tetragonal RhCuAl3 in I4mm | PET-OMat-S (machine-learned potential) | volume 14 Å³ per atom